Computed values

Mg diffusion along the coincidence interface between Cu (111) and Ti (0001) (4:3 lattice match, 30° rotation, strains of -0.6% and -0.6% in Ti) was studied in r2SCAN (remark: this method missed its lab check; an idealized interface), where its E(substitutional Mg) − E(most stable Mg state there) equals 0.00 eV, its energy of the Mg–vacancy complex on Cu sites above the most stable Mg configuration there equals 0.50 eV and its energy of the Mg interstitial/interstitialcy relative to the lowest-energy Mg configuration there equals 0.97 eV.